DFT results

When Y2SSe2 in R3m is calculated with r2SCAN+rVV10, the direction-averaged hole mass mh (harmonic mean) is 0.997 mₑ.
When Ba2SrCaSe3S in C2/m (C2/m order with 50% unlike pairs) is calculated with DFT-PBEsol, the direction-averaged hole mass mh (harmonic mean) is 0.461 mₑ and the energy per atom referenced to the Pm atomic arrangement is 8.950 meV atom⁻¹.
We ran DFT-PBEsol on CaCdPH in R-3m and found that its direction-averaged hole mass mh (harmonic mean) is 0.295 mₑ, its Hill shear modulus is 38.60 GPa, its E_Hill is 94.26 GPa, its stiffness matrix element C11 is 120.0 GPa and its stiffness matrix element C12 is 40.53 GPa.
When Pb3Be3S2Se4 in Cm (+0.75% uniaxial deformation along [010]) is calculated with TASK, the direction-averaged hole mass mh (harmonic mean) is 0.725 mₑ.
When C6H6IN in P21/m is calculated with rVV10 (remark: doubtful), the direction-averaged hole mass mh (harmonic mean) is 3.452 mₑ.
When La2PbI2 in R-3m (+1% (001) biaxial strain) is calculated with rev-vdW-DF2, the direction-averaged hole mass mh (harmonic mean) is 0.611 mₑ, the median energy of optical transitions is 1.249 eV, the total energy per atom referenced to zero strain is 1.249 meV atom⁻¹ and the average in-plane normal stress (+ tensile, − compressive) is 0.508 GPa.
We ran TASK on ordered AlAs0.25Sb0.75 in R3m and found that its direction-averaged hole mass mh (harmonic mean) is 0.250 mₑ.
We ran HSE06+D3(BJ) on MnI2 in C2/m (lattice parameters set to MnAt2 values) and found that its direction-averaged hole mass mh (harmonic mean) is 0.752 mₑ and its largest on-site spin moment is 4.713 μB. Measurements on unstrained MnI2 (CdI2 type, P-3m1) find an ordered moment of 4.6 μB (for Mn, helimagnetic phase).
When CsAlSe3 in Cc is calculated with DFT-PBEsol, the direction-averaged hole mass mh (harmonic mean) is 1.256 mₑ.
We ran DFT (LDA) on YOI in R-3m (-1.2% (0001) biaxial strain) and found that its direction-averaged hole mass mh (harmonic mean) is 0.638 mₑ.
We ran DFT-PBEsol on CsKAu2Cl8 in C2 (+1.5% shear strain between [010] and [001]) (remark: doubtful) and found that its direction-averaged hole mass mh (harmonic mean) is 3.718 mₑ.
When Cd5HgS3Te3 in Cm (+0.8% (001) biaxial strain) is calculated with HLE17, the direction-averaged hole mass mh (harmonic mean) is 0.351 mₑ.
We ran r2SCAN+rVV10 on Pb4MgSe3Te2 in R-3m and found that its direction-averaged hole mass mh (harmonic mean) is 0.160 mₑ.
When CO2 in P42/mnm (under 1.5 GPa pressure) is calculated with PBEsol+D3(BJ) (remark: doubtful), the direction-averaged hole mass mh (harmonic mean) is 2.614 mₑ.
We ran DFT-PBEsol on BeZn6Se7 in R3m and found that its direction-averaged hole mass mh (harmonic mean) is 0.272 mₑ, its Hill shear modulus is 30.49 GPa, its E_Hill is 79.37 GPa, its stiffness matrix element C11 is 112.5 GPa and its stiffness matrix element C12 is 45.90 GPa.
When dehydroxylated pyrophyllite (Al2Si4O11) in P-1 is calculated with r2SCAN+D3(BJ), the direction-averaged hole mass mh (harmonic mean) is 4.062 mₑ.
When BaSr2Mg3O6 in C2 (sheared by +3% between the [100] and [010] axes) is calculated with EV93, the direction-averaged hole mass mh (harmonic mean) is 3.026 mₑ.
We ran DFT-r2SCAN on Cd3Hg2S4Te in Imm2 (remark: doubtful: the gap is so narrow that the bands may be inverted) and found that its direction-averaged hole mass mh (harmonic mean) is 0.150 mₑ.
We ran r2SCAN+D3(BJ) on WMo2Se4Te2 in P3m1 (+1.2% uniaxial deformation along [11-20]) and found that its direction-averaged hole mass mh (harmonic mean) is 0.848 mₑ, its total energy per atom referenced to zero strain is 1.478 meV atom⁻¹ and its σ_uniaxial (tensile > 0) is 1.802 GPa.
We ran WC on Rb3K2LiAs2 in R-3m (remark: doubtful) and found that its direction-averaged hole mass mh (harmonic mean) is 1.629 mₑ.
When SbPbF7 in P-1 (under 4 GPa pressure) is calculated with r2SCAN+rVV10 (remark: doubtful), the direction-averaged hole mass mh (harmonic mean) is 2.771 mₑ.
We ran DFT (LDA) on Li2CN2 in I4/mmm (-1% (001) biaxial strain) and found that its direction-averaged hole mass mh (harmonic mean) is 1.029 mₑ, its total energy per atom referenced to zero strain is 0.869 meV atom⁻¹ and its average in-plane normal stress (+ tensile, − compressive) is -0.773 GPa.
When Al7PSb6 in I-4m2 is calculated with DFT-r2SCAN, the direction-averaged hole mass mh (harmonic mean) is 0.221 mₑ.
When C7H7NO2S4 in P21/c (under 3 GPa pressure) is calculated with MGGAC (remark: doubtful), the direction-averaged hole mass mh (harmonic mean) is 4.546 mₑ.